compound & case & theory & relative weight of the specified vibration in the band [%] \\
\hline
α-cristobalite SiO2(101) surface with 4.9 single silanol groups per nm² & band of the twist of CH2 bonded to two C (mixed with the rock of CH3 bonded to C; one mode per cell) at the reacting site before the step O-Ru(EtCp)* + N2H4 → O-Ru(NHNH2)* + EtCpH (earlier: Ru(EtCp)(dmpd) binds at O-H and loses dmpd as Hdmpd; dmpd = 2,4-dimethylpentadienyl), 1.6 nm² cell & r²SCAN+rVV10 & 55 \\